Relaxed structures from a DFT study of an O vacancy near the interface of amorphous Al2O3 on amorphous SiO2

They can include metastable forms and reference structures, such as a clean host or a free molecule. Learned potentials proposed many of the starting structures, and made any amorphous part.

A reaction's end (Al52FHO147Si35), relaxed in r2SCAN:
236
Lattice="11 0 0 0 11 0 0 0 24.3453" pbc="T T T"
Al 2.376 8.405 0.048
Al 5.348 0.994 0.135
Al 2.488 2.899 0.145
O 2.86 6.335 0.202
Si 7.114 7.41 0.243
O 1.035 1.94 0.371
Si 8.889 5.148 0.41
O 4.183 8.695 0.365
O 4.066 2.152 0.509
Al 5.983 4.809 0.577
O 2.377 10.287 0.604
Al 0.87 0.203 0.767
Al 10.507 2.799 0.848
O 7.638 4.344 1.134
O 9.433 1.525 1.184
O 6.054 6.537 1.172
Al 9.837 7.759 1.233
O 8.076 8.305 1.246
O 9.536 6.034 1.647
Al 3.83 9.999 1.62
O 5.13 0.184 1.742
O 1.848 7.988 1.696
O 2.623 3.69 1.772
Al 2.369 6.306 1.935
O 5.424 4.1 2.071
Al 4.16 2.94 2.182
O 10.906 3.533 2.403
O 0.611 10.844 2.514
Al 8.501 1.259 2.576
O 10.504 8.518 2.61
Al 7.4 9.085 2.833
O 7.487 10.828 2.788
Al 5.419 6.768 2.91
Al 1.248 9.172 2.885
Al 7.123 4.103 2.993
Al 10.307 5.139 2.993
O 1.179 5.526 2.959
O 5.787 8.457 2.953
O 7.076 2.265 3.101
Al 1.502 3.667 3.202
O 3.674 6.425 3.179
O 3.061 9.849 3.19
Al 5.919 0.854 3.265
O 4.41 1.982 3.634
O 8.748 4.379 3.687
Al 0.313 0.851 3.932
O 1.649 1.974 3.893
O 6.359 5.607 3.915
O 9.594 1.342 3.977
O 8.375 8.377 4.093
O 10.158 6.257 4.33
Al 10.185 7.984 4.34
O 2.747 4.052 4.441
O 0.97 8.532 4.526
Al 3.86 10.255 4.697
O 5.541 10.814 4.681
Al 3.01 5.742 4.773
Al 3.15 2.318 4.987
Al 9.122 5.178 5.349
Al 9.414 2.35 5.425
O 10.878 3.3 5.408
O 0.238 10.875 5.469
O 2.988 0.51 5.603
O 3.55 8.779 5.638
Al 6.21 5.928 5.746
O 4.399 5.687 5.798
Al 7.872 8.2 5.801
O 7.989 6.375 6.002
Al 1.861 8.306 5.985
O 8.379 3.63 6.06
O 1.986 6.567 6.135
O 7.969 10.02 6.122
Al 6.497 0.01 6.224
O 6.09 7.713 6.166
O 9.829 8.33 6.2
Al 9.687 10.402 6.476
Al 1.591 0.13 6.593
O 6.554 1.651 6.598
O 3.539 2.934 6.68
O 10.297 5.473 6.727
O 9.493 1.212 6.756
Al 4.716 8.497 6.919
Al -0.001 3.926 7.014
O 6.097 4.58 7.004
Al 7.105 3.153 7.14
Al 4.337 4.534 7.243
O 5.592 9.975 7.262
O 1.675 9.494 7.365
Al 9.83 6.909 7.624
O 1.273 1.439 7.706
O 1.571 4.22 7.668
Al 1.859 5.931 7.869
Al 2.528 2.785 8.239
O 10.123 10.473 8.226
Al 10.515 1.307 8.343
O 3.581 5.885 8.308
O 10.144 3.102 8.357
O 0.474 6.963 8.463
O 8.805 8.117 8.573
O 3.985 8.753 8.553
O 8.714 5.683 8.737
O 7.355 3.285 8.94
O 4.251 3.615 8.967
Al 2.411 9.378 9.033
Al 5.707 9.611 9.004
Al 8.983 4.028 9.32
Al 8.953 9.707 9.301
O 7.324 10.369 9.339
Al 7.751 6.989 9.404
O 6.223 7.908 9.608
O 5.055 0.162 9.673
Al 5.833 3.648 9.818
O 1.945 2.722 9.932
O 2.421 10.865 9.969
Al 3.738 5.332 10.096
O 1.79 5.445 10.099
O 10.846 1.06 10.199
Al 0.684 6.855 10.243
O 1.879 8.204 10.34
O 5.617 5.281 10.382
Al 6.67 0.67 10.47
Al 1.587 1.252 10.831
O 8.282 1.298 10.831
O 9.787 4.096 10.863
O 9.505 9.94 10.924
O 5.931 2.451 11.126
O 7.758 6.691 11.124
O 4 6.851 11.113
Al 4.033 10.848 11.074
Si 9.627 0.509 11.218
Al 1.526 3.973 11.238
Al 5.86 6.954 11.202
O 10.318 7.183 11.202
Si 2.957 7.986 11.625
O 3.326 4.142 11.684
O 3.744 9.321 11.818
O 5.823 10.934 11.889
O 3.083 0.96 12.076
O 0.968 2.431 12.202
Si 9.075 6.774 12.151
O 7.644 4.015 12.337
Si 9.219 4.473 12.356
O 0.901 5.076 12.492
Si 6.478 2.98 12.613
O 10.07 0.836 12.737
O 2.078 7.426 12.844
O 6.024 7.731 12.773
Si 10.782 2.175 13.326
O 5.337 3.918 13.347
Si 3.708 4.004 13.273
O 8.626 7.865 13.272
Si 6.144 0.196 13.453
O 6.849 1.678 13.506
O 9.867 3.482 13.459
Si 1.643 6.012 13.551
Si 3.284 1.052 13.711
Si 7.126 8.321 13.784
O 3.208 2.643 14.013
O 3.027 5.257 14.05
O 7.039 9.969 13.964
O 4.691 0.385 14.157
O 2.14 0.214 14.467
O 0.616 6.385 14.723
O 0.195 1.833 14.842
H 6.242 4.628 14.773
O 6.952 7.765 15.282
F 6.945 4.711 15.382
Si 1.051 0.682 15.579
O 0.183 10.445 16.105
Si 10.962 6.548 16.182
O 9.769 5.48 16.433
O 10.356 8.036 16.39
O 1.826 1.318 16.823
Si 6.829 7.871 16.876
Si 10.666 9.388 17.218
O 1.134 6.299 17.254
O 5.378 7.29 17.279
O 7.04 9.457 17.31
O 8.134 1.217 17.602
O 7.799 6.793 17.587
O 1.686 3.756 17.66
Si 8.819 5.559 17.756
O 3.181 8.333 17.926
O 8.199 4.051 17.993
O 9.412 9.99 18.015
Si 1.857 2.235 18.13
Si 7.937 10.617 18.07
Si 1.837 5.252 18.244
O 3.395 5.695 18.28
Si 4.187 7.119 18.315
O 0.705 9.05 18.394
Si 7.999 2.549 18.596
O 3.289 2.026 18.86
O 9.749 6.102 18.982
Si 2.181 9.019 18.985
O 0.737 1.728 19.213
O 6.513 2.315 19.24
O 2.625 10.525 19.265
O 7.281 10.793 19.556
O 1.095 5.244 19.694
Si 3.324 0.804 19.928
O 9.042 2.42 19.859
O 4.673 7.275 19.869
O 4.828 0.424 20.232
Si 6.33 0.975 20.157
Si 10.655 5.746 20.274
O 2.286 8.13 20.341
Si 0.791 1.408 20.82
O 9.701 4.705 21.056
Si 3.608 7.531 21.072
O 2.379 1.24 21.197
Si 9.568 3.136 21.229
O 10.971 0.113 21.304
O 10.982 6.824 21.4
O 0.066 2.622 21.595
O 6.625 1.35 21.671
O 3.321 6.198 21.925
O 4.255 8.633 22.063
O 9.911 8.974 22.126
O 8.558 2.844 22.454
Si 0.002 7.871 22.614
Si 10.101 10.511 22.55
O 8.672 0.231 22.741
Si 7.711 1.518 22.835
O 1.513 8.359 22.923
O 2.472 4.059 23.253
Si 3.404 5.361 23.303
Si 5.036 9.143 23.349
O 5.122 10.715 23.372
O 6.449 8.353 23.498
O 4.94 4.912 23.594
O 7.996 6.228 23.876
O 10.825 10.498 23.979
O 10.482 7.362 24.059
O 6.873 1.733 24.198
O 10.004 4.17 24.225

A reaction's end (Al52FHO147Si35), relaxed in r2SCAN:
236
Lattice="11 0 0 0 11 0 0 0 24.3453" pbc="T T T"
Al 2.393 8.408 0.04
Al 5.357 0.987 0.135
Al 2.505 2.9 0.137
O 2.875 6.334 0.194
Si 7.133 7.413 0.232
O 4.199 8.693 0.343
O 1.049 1.942 0.355
Si 8.904 5.151 0.407
O 4.081 2.153 0.504
Al 5.997 4.811 0.576
O 2.396 10.286 0.597
Al 0.889 0.203 0.749
Al 10.521 2.802 0.836
O 7.652 4.343 1.126
O 9.445 1.528 1.166
O 6.076 6.539 1.165
Al 9.853 7.757 1.229
O 8.095 8.311 1.231
O 9.541 6.035 1.647
Al 3.852 9.985 1.618
O 5.141 0.181 1.739
O 1.875 7.996 1.692
O 2.64 3.693 1.761
Al 2.387 6.311 1.926
O 5.438 4.105 2.07
Al 4.174 2.942 2.177
O 10.922 3.532 2.394
O 0.628 10.857 2.498
Al 8.511 1.264 2.558
O 10.522 8.528 2.597
Al 7.41 9.093 2.817
O 7.498 10.835 2.776
O 1.192 5.529 2.939
Al 5.443 6.777 2.903
O 5.792 8.472 2.919
Al 1.265 9.184 2.876
Al 7.135 4.107 2.991
Al 10.325 5.139 2.986
O 7.09 2.269 3.095
Al 1.522 3.677 3.191
O 3.698 6.43 3.165
O 3.074 9.86 3.186
Al 5.933 0.856 3.263
O 4.426 1.984 3.629
O 8.764 4.372 3.682
Al 0.329 0.87 3.913
O 1.666 1.989 3.889
O 6.38 5.617 3.915
O 9.607 1.351 3.957
O 8.379 8.38 4.074
O 10.169 6.264 4.316
Al 10.196 7.994 4.324
O 2.777 4.062 4.421
O 0.984 8.55 4.515
Al 3.871 10.274 4.692
O 5.556 10.821 4.686
Al 3.05 5.749 4.759
Al 3.168 2.333 4.985
Al 9.128 5.189 5.335
Al 9.412 2.377 5.392
O 10.88 3.32 5.393
O 0.259 10.9 5.45
O 3.006 0.532 5.601
O 3.575 8.801 5.638
O 4.422 5.699 5.804
Al 6.233 5.946 5.755
Al 7.886 8.224 5.794
O 8.013 6.397 6
Al 1.882 8.322 5.969
O 8.376 3.644 6.055
O 2.013 6.577 6.08
O 6.105 7.738 6.13
O 7.987 10.051 6.092
Al 6.508 0.024 6.234
O 9.842 8.357 6.158
Al 9.706 10.433 6.425
Al 1.604 0.152 6.586
O 6.546 1.667 6.597
O 9.499 1.244 6.73
O 3.544 2.958 6.681
O 10.289 5.474 6.718
Al 4.75 8.523 6.914
Al 10.992 3.932 7.006
O 6.112 4.596 7.013
Al 7.107 3.163 7.144
Al 4.355 4.548 7.254
O 1.715 9.518 7.348
O 5.643 9.979 7.296
Al 9.798 6.926 7.577
O 1.273 1.467 7.692
O 1.564 4.239 7.651
Al 1.863 5.95 7.796
Al 2.525 2.816 8.236
O 10.154 10.495 8.169
Al 10.514 1.327 8.318
O 3.561 5.88 8.314
O 0.503 7.01 8.346
O 10.141 3.126 8.371
O 8.766 8.159 8.477
O 4.033 8.73 8.56
O 8.721 5.725 8.75
O 7.356 3.293 8.953
O 4.258 3.623 8.976
Al 2.455 9.393 9.009
Al 5.77 9.583 9.043
Al 8.962 9.735 9.204
Al 8.963 4.074 9.29
O 7.362 10.44 9.338
Al 7.981 7.059 9.629
O 5.079 0.098 9.74
O 6.351 7.943 9.735
Al 5.832 3.662 9.841
O 1.904 2.754 9.919
O 2.431 10.888 9.937
Al 3.725 5.365 10.117
O 1.724 5.484 10.121
Al 0.649 6.916 10.121
O 10.813 1.042 10.175
O 1.861 8.235 10.298
O 5.613 5.282 10.446
Al 6.669 0.649 10.556
O 10.068 7.196 10.731
Al 1.567 1.263 10.793
O 9.539 9.86 10.84
O 9.669 4.16 10.886
O 8.287 1.226 11.009
O 5.927 2.429 11.131
O 3.995 6.898 11.083
Al 4.007 10.844 11.106
Si 9.654 0.413 11.226
Al 1.488 4.002 11.238
Al 5.898 6.963 11.273
O 7.828 6.747 11.356
Si 2.917 7.992 11.608
O 3.274 4.185 11.674
O 3.64 9.351 11.875
O 3.045 1.011 12.041
O 5.776 10.943 11.985
O 0.903 2.415 12.169
Si 9.253 7.421 12.18
O 7.506 4.051 12.382
Si 9.087 4.232 12.362
O 0.822 5.025 12.542
O 10.218 0.618 12.729
Si 6.369 2.966 12.652
O 1.986 7.4 12.769
O 5.851 7.739 12.86
H 10.475 7.63 12.964
F 9.254 5.687 13.087
O 8.371 8.432 13.118
Si 10.782 2.027 13.312
Si 3.622 4.039 13.276
O 9.698 3.203 13.398
O 5.217 3.836 13.371
Si 1.586 6.014 13.543
Si 6.002 0.273 13.555
O 6.811 1.7 13.562
Si 3.146 1.141 13.679
Si 6.92 8.433 13.834
O 2.975 2.72 13.985
O 3.001 5.324 14.031
O 4.559 0.591 14.201
O 6.672 10.012 14.251
O 2.035 0.215 14.389
O 0.654 6.376 14.789
O 0.131 1.8 14.866
O 7.012 7.696 15.278
Si 1.015 0.65 15.576
O 0.166 10.417 16.133
Si 10.973 6.522 16.225
O 9.776 5.446 16.45
O 10.347 8.002 16.436
O 1.85 1.29 16.779
Si 6.838 7.82 16.872
O 1.117 6.27 17.324
O 5.379 7.232 17.254
O 7.043 9.398 17.333
Si 10.659 9.36 17.25
O 8.133 1.173 17.609
O 7.79 6.729 17.596
O 1.665 3.713 17.667
Si 8.831 5.516 17.776
O 3.163 8.249 17.889
O 8.191 4.006 17.962
Si 1.857 2.184 18.106
O 9.406 9.954 18.055
Si 7.928 10.573 18.086
Si 1.836 5.198 18.274
O 3.399 5.629 18.294
Si 4.189 7.058 18.295
O 0.712 9.042 18.417
Si 8.003 2.51 18.593
O 3.283 1.994 18.854
O 9.749 6.045 19.012
Si 2.206 8.976 18.958
O 0.732 1.631 19.162
O 6.516 2.291 19.235
O 2.711 10.471 19.184
O 7.266 10.766 19.567
O 1.097 5.175 19.726
O 4.687 7.248 19.843
Si 3.332 0.758 19.905
O 9.05 2.411 19.854
Si 6.335 0.963 20.17
O 4.831 0.43 20.272
Si 10.663 5.698 20.305
O 2.311 8.116 20.331
Si 0.777 1.353 20.778
O 9.693 4.678 21.099
Si 3.638 7.521 21.057
O 2.352 1.135 21.163
Si 9.601 3.1 21.23
O 10.887 0.116 21.285
O 0.01 6.787 21.412
O 0.126 2.623 21.524
O 6.66 1.365 21.669
O 3.349 6.195 21.919
O 4.292 8.632 22.034
O 9.93 8.934 22.126
O 8.656 2.741 22.485
Si 0.032 7.847 22.617
Si 10.079 10.475 22.552
O 8.621 0.126 22.782
Si 7.732 1.466 22.856
O 1.539 8.354 22.909
O 2.493 4.057 23.241
Si 3.424 5.359 23.297
Si 5.056 9.143 23.331
O 5.14 10.715 23.36
O 6.467 8.352 23.485
O 4.959 4.911 23.591
O 8.019 6.233 23.867
O 10.845 10.498 23.958
O 10.525 7.349 24.069
O 6.886 1.72 24.205
O 10.022 4.179 24.22

A reaction's end (Al52FHO147Si35), relaxed in r2SCAN:
236
Lattice="11 0 0 0 11 0 0 0 24.3453" pbc="T T T"
Al 5.346 0.99 0.14
Al 2.485 2.896 0.148
Al 2.38 8.403 0.057
O 2.859 6.332 0.209
Si 7.111 7.407 0.248
O 1.031 1.936 0.367
Si 8.884 5.144 0.414
O 4.186 8.694 0.366
O 4.063 2.149 0.509
Al 5.976 4.807 0.581
O 2.381 10.284 0.605
Al 0.872 0.198 0.766
Al 10.502 2.793 0.848
O 7.631 4.339 1.132
O 9.425 1.52 1.177
O 6.05 6.533 1.175
Al 9.831 7.756 1.245
O 8.072 8.302 1.25
O 9.533 6.029 1.647
Al 3.831 9.993 1.628
O 5.13 0.179 1.743
O 1.849 7.986 1.702
O 2.62 3.684 1.774
Al 2.366 6.303 1.944
O 5.419 4.096 2.073
Al 4.155 2.935 2.186
O 10.902 3.524 2.402
O 0.61 10.837 2.511
Al 8.498 1.253 2.574
O 10.501 8.515 2.618
Al 7.393 9.08 2.841
O 7.485 10.822 2.789
Al 5.415 6.763 2.918
Al 1.246 9.166 2.895
Al 7.119 4.097 2.996
Al 10.304 5.131 2.993
O 1.17 5.518 2.952
O 5.779 8.454 2.951
O 7.074 2.259 3.098
Al 1.497 3.661 3.205
O 3.67 6.419 3.188
O 3.058 9.844 3.194
Al 5.916 0.849 3.27
O 4.409 1.976 3.635
O 8.744 4.374 3.681
Al 0.313 0.844 3.931
O 1.649 1.966 3.889
O 6.356 5.599 3.918
O 9.595 1.335 3.971
O 8.368 8.361 4.093
O 10.156 6.247 4.333
Al 10.183 7.974 4.346
O 2.744 4.046 4.439
O 0.971 8.515 4.529
Al 3.86 10.243 4.702
O 5.54 10.806 4.683
Al 3.01 5.733 4.789
Al 3.147 2.309 4.988
Al 9.122 5.165 5.35
Al 9.414 2.337 5.423
O 10.875 3.292 5.4
O 0.238 10.862 5.462
O 2.986 0.5 5.6
O 3.547 8.763 5.635
O 4.401 5.676 5.807
Al 6.212 5.914 5.752
Al 7.87 8.187 5.805
O 8.374 3.615 6.05
O 7.99 6.362 6.009
Al 1.858 8.29 5.992
O 1.986 6.553 6.148
O 7.965 10.008 6.12
O 6.089 7.699 6.162
O 9.827 8.321 6.197
Al 6.494 10.998 6.231
Al 9.685 10.387 6.471
Al 1.59 0.117 6.59
O 6.555 1.637 6.608
O 9.495 1.196 6.748
O 3.537 2.923 6.674
O 10.294 5.456 6.729
Al 4.712 8.476 6.916
Al 0.002 3.911 7.01
O 6.099 4.565 7.005
Al 7.112 3.141 7.145
Al 4.339 4.519 7.252
O 5.584 9.957 7.256
O 1.673 9.484 7.365
Al 9.823 6.89 7.627
O 1.274 1.426 7.7
O 1.572 4.207 7.665
Al 1.856 5.916 7.891
Al 2.531 2.772 8.238
O 10.12 10.456 8.22
Al 10.516 1.29 8.34
O 10.143 3.083 8.346
O 3.58 5.862 8.32
O 0.466 6.961 8.461
O 3.978 8.729 8.547
O 8.79 8.1 8.562
O 8.722 5.668 8.752
O 7.368 3.281 8.94
O 4.256 3.587 8.957
Al 2.409 9.366 9.033
Al 5.703 9.588 9
Al 9.002 4.01 9.33
Al 8.945 9.69 9.29
O 7.319 10.351 9.322
Al 7.743 6.971 9.404
O 6.214 7.889 9.606
O 5.05 0.133 9.664
Al 5.838 3.632 9.812
O 1.934 2.716 9.925
O 2.423 10.853 9.967
Al 3.729 5.313 10.111
O 1.77 5.444 10.09
O 10.855 1.038 10.192
Al 0.669 6.854 10.241
O 1.873 8.197 10.343
O 5.606 5.266 10.379
Al 6.667 0.659 10.451
Al 1.595 1.243 10.825
O 8.293 1.273 10.795
O 9.885 4.095 10.842
O 9.505 9.915 10.912
O 5.922 2.401 11.089
O 7.748 6.682 11.126
O 3.992 6.842 11.12
Al 4.039 10.833 11.072
Si 9.631 0.485 11.201
Al 1.491 3.968 11.226
Al 5.852 6.937 11.207
O 10.307 7.176 11.207
Si 2.948 7.979 11.63
O 3.304 4.146 11.665
O 3.731 9.315 11.828
O 5.837 10.905 11.876
O 3.1 0.963 12.063
O 7.68 3.936 12.148
Si 9.065 6.75 12.149
O 0.969 2.411 12.198
Si 9.229 4.447 12.316
O 0.896 5.064 12.505
Si 6.491 2.967 12.567
O 10.066 0.811 12.725
O 2.066 7.421 12.849
O 6.021 7.732 12.771
Si 3.744 4.007 13.245
Si 10.777 2.151 13.309
O 5.359 3.903 13.26
O 8.623 7.829 13.288
Si 6.165 0.191 13.433
O 9.855 3.456 13.438
O 6.879 1.669 13.468
Si 1.66 5.995 13.548
Si 3.309 1.065 13.694
Si 7.124 8.31 13.782
O 3.228 2.653 13.999
O 3.052 5.257 14.03
O 7.052 9.961 13.96
O 4.715 0.394 14.142
O 2.163 0.225 14.452
O 0.636 6.354 14.742
O 0.187 1.817 14.831
F 7.824 4.89 14.775
H 8.622 5.016 15.264
O 6.947 7.774 15.294
Si 1.069 0.68 15.558
O 0.214 10.432 16.089
Si 10.982 6.556 16.187
O 9.749 5.494 16.439
O 10.364 8.033 16.395
O 1.833 1.32 16.806
Si 6.819 7.891 16.882
Si 10.676 9.399 17.208
O 1.111 6.285 17.29
O 5.38 7.29 17.298
O 7.03 9.473 17.321
O 8.13 1.24 17.594
O 7.801 6.812 17.598
O 1.67 3.748 17.666
Si 8.816 5.588 17.803
O 3.159 8.306 17.919
O 8.188 4.076 17.987
O 9.412 10.011 17.983
Si 1.855 2.221 18.121
Si 7.938 10.637 18.061
Si 1.837 5.235 18.262
O 3.393 5.679 18.283
Si 4.179 7.108 18.32
O 0.696 9.061 18.401
Si 7.996 2.563 18.596
O 3.286 2.024 18.856
O 9.768 6.116 19.002
Si 2.178 9.014 18.982
O 0.736 1.7 19.197
O 6.513 2.333 19.241
O 2.65 10.514 19.242
O 7.296 10.816 19.552
O 1.098 5.225 19.714
O 9.049 2.44 19.847
Si 3.329 0.797 19.918
O 4.659 7.271 19.873
O 4.835 0.432 20.226
Si 6.335 0.988 20.157
Si 10.667 5.739 20.302
O 2.279 8.134 20.344
Si 0.79 1.402 20.808
O 9.687 4.709 21.062
Si 3.599 7.534 21.081
O 2.374 1.216 21.185
Si 9.579 3.135 21.228
O 10.942 0.13 21.3
O -0.001 6.81 21.427
O 0.089 2.641 21.564
O 6.63 1.366 21.668
O 3.313 6.2 21.931
O 4.256 8.637 22.062
O 9.925 8.969 22.115
O 8.589 2.811 22.458
Si 10.092 10.506 22.55
Si 0.013 7.875 22.628
O 8.648 0.198 22.747
Si 7.713 1.504 22.842
O 1.524 8.36 22.927
O 2.47 4.057 23.255
Si 3.401 5.36 23.309
Si 5.038 9.142 23.351
O 5.13 10.714 23.369
O 6.448 8.347 23.497
O 4.938 4.913 23.593
O 7.998 6.228 23.878
O 10.828 10.502 23.97
O 10.487 7.377 24.072
O 6.871 1.732 24.197
O 9.999 4.167 24.225

A reaction's end (Al52FHO147Si35), relaxed in r2SCAN:
236
Lattice="11 0 0 0 11 0 0 0 24.3453" pbc="T T T"
Al 2.398 8.391 0.036
Al 5.355 0.98 0.135
Al 2.509 2.901 0.136
O 2.884 6.325 0.188
Si 7.135 7.398 0.241
O 4.206 8.675 0.346
O 1.06 1.937 0.367
Si 8.906 5.133 0.409
O 4.081 2.148 0.509
Al 6.006 4.798 0.581
O 2.408 10.273 0.594
Al 0.908 0.195 0.748
Al 10.525 2.788 0.839
O 7.656 4.327 1.133
O 9.441 1.52 1.162
O 6.077 6.525 1.174
Al 9.856 7.744 1.227
O 8.097 8.295 1.24
O 9.55 6.021 1.645
Al 3.856 9.97 1.617
O 5.14 0.172 1.741
O 1.87 7.978 1.687
O 2.641 3.697 1.764
Al 2.387 6.294 1.925
O 5.44 4.095 2.075
Al 4.173 2.937 2.182
O 10.921 3.523 2.395
O 0.631 10.84 2.493
Al 8.505 1.25 2.55
O 10.517 8.511 2.601
Al 7.407 9.077 2.821
O 7.495 10.819 2.778
O 1.187 5.523 2.947
Al 5.435 6.762 2.911
O 5.789 8.457 2.928
Al 1.26 9.164 2.875
Al 7.13 4.093 2.997
Al 10.32 5.127 2.993
O 7.086 2.254 3.098
Al 1.517 3.671 3.194
O 3.69 6.418 3.176
O 3.071 9.842 3.182
Al 5.927 0.844 3.265
O 4.419 1.977 3.633
O 8.757 4.363 3.682
Al 0.324 0.855 3.903
O 9.605 1.341 3.945
O 1.655 1.982 3.894
O 6.367 5.6 3.929
O 8.373 8.36 4.079
O 10.163 6.246 4.331
Al 10.189 7.975 4.331
O 2.768 4.054 4.43
O 0.975 8.527 4.515
Al 3.861 10.26 4.688
O 5.545 10.811 4.686
Al 3.03 5.741 4.776
Al 3.159 2.323 4.99
Al 9.12 5.169 5.343
Al 9.397 2.37 5.376
O 10.852 3.336 5.38
O 0.249 10.877 5.434
O 2.995 0.516 5.597
O 3.557 8.782 5.626
O 4.401 5.697 5.827
Al 6.217 5.924 5.765
Al 7.876 8.201 5.795
O 8.347 3.627 6.042
O 7.999 6.374 6.019
Al 1.867 8.307 5.973
O 1.985 6.565 6.114
O 6.096 7.718 6.139
O 7.964 10.029 6.095
Al 6.491 0.012 6.239
O 9.822 8.337 6.173
Al 9.688 10.418 6.403
Al 1.59 0.136 6.574
O 6.531 1.65 6.625
O 9.49 1.225 6.701
O 3.521 2.946 6.687
O 10.262 5.456 6.744
Al 4.729 8.502 6.898
Al 10.976 3.913 7.005
O 6.092 4.582 7.03
Al 7.1 3.15 7.158
Al 4.33 4.537 7.274
O 1.695 9.505 7.345
O 5.609 9.964 7.285
Al 9.772 6.897 7.61
O 1.255 1.445 7.681
O 1.54 4.223 7.663
Al 1.819 5.937 7.838
O 10.113 10.467 8.145
Al 2.5 2.797 8.243
Al 10.495 1.298 8.304
O 10.117 3.089 8.344
O 3.521 5.86 8.343
O 0.446 6.986 8.409
O 8.711 8.1 8.511
O 4.006 8.708 8.54
O 8.715 5.692 8.818
O 7.362 3.284 8.961
O 4.247 3.607 8.977
Al 2.438 9.386 9.004
Al 5.711 9.562 9.033
Al 8.918 9.704 9.172
Al 8.988 4.026 9.33
O 7.314 10.387 9.332
Al 7.81 6.993 9.567
O 6.259 7.904 9.743
O 5.041 0.053 9.755
Al 5.828 3.646 9.835
O 1.872 2.735 9.919
O 2.409 10.866 9.953
Al 3.683 5.324 10.134
O 10.793 1.018 10.15
O 1.679 5.467 10.156
Al 0.64 6.916 10.187
O 1.873 8.222 10.28
O 5.602 5.281 10.433
Al 6.64 0.606 10.558
Al 1.543 1.242 10.795
O 9.549 9.82 10.774
O 9.822 4.094 10.865
O 8.27 1.155 11
O 10.213 7.328 11.012
O 5.886 2.366 11.082
O 3.954 6.862 11.124
Al 3.982 10.822 11.134
Si 9.65 0.359 11.198
Al 1.418 3.971 11.256
O 7.832 6.75 11.337
Al 5.816 6.946 11.297
O 3.259 4.157 11.629
Si 2.88 7.979 11.616
O 3.62 9.324 11.904
O 3.035 1.008 12.047
O 5.75 10.921 12.004
O 7.538 3.978 12.129
Si 9.085 7.548 12.141
O 0.884 2.358 12.178
Si 9.136 4.196 12.334
Si 6.404 2.949 12.566
O 0.85 4.948 12.638
O 10.262 0.493 12.691
O 1.891 7.386 12.73
O 5.853 7.721 12.877
O 8.239 8.737 12.865
H 9.28 5.416 13.059
Si 3.667 4.06 13.219
Si 10.742 1.931 13.291
O 9.574 3.005 13.309
O 5.265 3.848 13.28
O 6.83 1.709 13.519
F 9.899 7.169 13.461
Si 5.98 0.312 13.56
Si 1.631 5.992 13.562
Si 3.138 1.193 13.679
Si 6.906 8.518 13.796
O 3.117 5.388 13.948
O 2.987 2.777 13.96
O 4.558 0.676 14.211
O 6.585 10.044 14.308
O 2.053 0.259 14.413
O 0.078 1.751 14.855
O 0.846 6.342 14.898
O 7.14 7.738 15.208
Si 1.009 0.659 15.59
O 0.211 10.391 16.14
Si 0.044 6.519 16.259
O 10.375 7.986 16.432
O 9.868 5.413 16.456
O 1.801 1.34 16.797
Si 6.918 7.82 16.81
O 5.444 7.262 17.206
Si 10.701 9.337 17.255
O 7.124 9.389 17.297
O 1.14 6.333 17.422
O 7.845 6.7 17.525
O 8.191 1.161 17.611
O 1.733 3.766 17.677
Si 8.885 5.493 17.753
O 8.232 3.989 17.944
O 3.262 8.326 17.9
Si 1.873 2.232 18.12
O 9.463 9.945 18.077
Si 7.983 10.562 18.079
Si 1.893 5.241 18.313
O 3.454 5.689 18.297
Si 4.268 7.107 18.276
O 0.759 9.001 18.409
Si 8.041 2.499 18.59
O 3.308 1.993 18.834
O 9.773 6.024 19.009
Si 2.246 8.98 18.968
O 0.755 1.726 19.205
O 6.55 2.272 19.222
O 2.655 10.495 19.251
O 7.29 10.744 19.546
O 1.147 5.176 19.763
O 4.769 7.269 19.831
Si 3.344 0.779 19.91
O 9.072 2.415 19.865
Si 6.354 0.939 20.146
O 4.847 0.407 20.225
Si 10.697 5.702 20.303
O 2.365 8.079 20.313
Si 0.809 1.383 20.808
Si 3.698 7.505 21.039
O 9.741 4.682 21.11
O 2.397 1.214 21.178
Si 9.593 3.111 21.249
O 10.982 0.084 21.273
O 0.012 6.818 21.392
O 0.087 2.582 21.609
O 6.653 1.32 21.658
O 3.403 6.181 21.905
O 4.315 8.621 22.032
O 9.929 8.954 22.129
O 8.574 2.816 22.463
Si 10.124 10.494 22.534
Si 0.03 7.859 22.61
O 8.691 0.205 22.737
Si 7.727 1.488 22.835
O 1.541 8.351 22.908
O 2.5 4.055 23.237
Si 3.441 5.352 23.291
Si 5.064 9.132 23.336
O 5.134 10.704 23.367
O 6.477 8.346 23.496
O 4.969 4.892 23.596
O 8.016 6.215 23.874
O 10.863 10.502 23.953
O 10.517 7.348 24.059
O 6.885 1.706 24.194
O 10.024 4.161 24.219
